Within HSE06, Zr3Pt2NiGe3 (space group Imm2) is found to have a ρ of 9.378 g cm⁻³, a ⟨dNN⟩ of 2.578 Å, a length of lattice vector a of 4.278 Å, a lattice parameter b of 12.82 Å, a lattice parameter c of 6.071 Å and a mean interatomic distance between zirconium and its 10 nearest neighbouring atoms of 2.866 Å.

Within r2SCAN, SrIr2In2 (space group I4/mmm) is found to have a length of lattice vector a of 4.500 Å and a lattice parameter c of 11.10 Å.

P_{Se} in PbB2Se4 (space group I422) (1-in-16 replacement) was studied in r²SCANh, where its calculated widest band gap in the vicinity of the Fermi level equals 1.506 eV, its calculated ε(lowest unoccupied) − ε(highest occupied) equals 0.569 eV, its total spin magnetic moment of the cell equals 1 μB and its largest on-site spin moment equals 0.252 μB.

Within PBEsol, a Hf2CrN3(001) slab (space group Immm) (9.2 Å thick) is found to have a net spin moment of 0.5 Bohr magnetons per atom.